{"compound": "hexagonal KIr3Ga2 intermetallic", "space_group": "P6/mmm", "method": "DFT (r2SCAN)", "calculated band gap [eV]": 0.0}